DFT results

MgHgZn3S5 [Imm2], on the lattice of MgHgZn3Se5 | rSCAN | electron effective mass: 0.17 electron masses
TiCoP [F-43m] | DFT-LDA | electron effective mass: 0.56 electron masses
Cu4Al2InBS8 [C2], -0.5% biaxial strain in the (001) plane | r2SCAN meta-GGA | electron effective mass: 0.27 electron masses
C6N6S3 [P21] | DFT-LDA | electron effective mass: 1.28 electron masses
Li2 Rb2 Se4 Zr1 [No. 21] | HSE06 hybrid DFT | electron effective mass: 1.06 electron masses
BaFe2As4O14 [C2/c] | r2SCAN meta-GGA (remark: not the ground state; doubtful) | electron effective mass: 4.95 electron masses
CuGaSe2 [Ibam] | r2SCAN+D3(BJ) | electron effective mass: 0.45 electron masses
Br2 Ga1 I1 [No. 12] | r2SCAN meta-GGA | electron effective mass: 1.42 electron masses
Ca2 H2 O3 [No. 164], under uniaxial strain of +1.6% in the [11-20] direction | GLLB-SC | electron effective mass: 0.58 electron masses
NS3F [Pc] | GLLB-SC (remark: doubtful) | electron effective mass: 1.62 electron masses
BaC2 [C2/m], on the lattice of CaC2 | DFT (PBEsol) | electron effective mass: 0.36 electron masses
F6 Pb1 Rb1 Rh1 [No. 216], at 4 gigapascals | HSE06 hybrid DFT | electron effective mass: 0.71 electron masses
SrAl2O4 [P21], -1% biaxial strain in the (100) plane | DFT (PBEsol) | electron effective mass: 0.41 electron masses
C14H8Se2 [Pbca], at 2 GPa | HISS | electron effective mass: 1.53 electron masses
Mg4 Se1 Te4 Zn1 [No. 8], +1.5% equibiaxial strain in (001) | DFT-LDA | electron effective mass: 0.15 electron masses
Hg1 Mg1 Se1 Te1 [No. 31] | LMBJ | electron effective mass: 0.17 electron masses